DFT results

Mn6SiGe (P4/mmm) by r²SCAN (remark: doubtful: the cells may be in different spin or electronic states, so their differences needn't come from the stated change) -> total magnetic moment per atom 1.8 μB per atom
TiIr2Al8 (Immm) by r²SCAN+SOC (remark: doubtful: the average over energy may be far from the value at the Fermi level itself, and can even change the other way) -> DOS within ~0.4 eV of E_F 0.313 states/eV per atom
TiRhCuSn (F-43m), (110) surface, 8.8 Å film by HISS+SOC (remark: doubtful: it includes the strain energy of another functional's geometry) -> specific surface energy 1.8 J/m2
CuHg2AlTe4 (Pmn2_1) by optB88-vdW -> calculated bandgap 0.2 eV
Ca8PtIn2 (C2/m) by PBEsol (remark: without LO-TO splitting) -> highest optical phonon frequency at Γ 203 cm-1
Ba2YAuO6 (Fm-3m), N_O, on 1 of 24 sublattice sites by r²SCAN -> net spin magnetisation per cell 1 μ_B, largest local magnetic moment (spin contribution) 0.687 μ_B
FePt6Cu (P4/mmm) by r²SCAN+rVV10 -> DOS within ~0.4 eV of E_F 0.756 states/eV per atom, spin polarization near the Fermi level -5.20 %, largest local magnetic moment (spin contribution) 3.559 μ_B
Ti4NiBi2 (I4/mcm), (100) slab, d_slab = 10.5 Å by r²SCAN -> DOS within ~0.2 eV of E_F 1.042 states/eV per atom